First-principles data

At the DFT-PBEsol level, Mn₂CoGa₃ [P4/mmm, tetragonal] shows a DOS near EF (about ±0.4 eV) of 0.560 states/eV per atom and a largest on-site spin moment of 2.430 Bohr magnetons.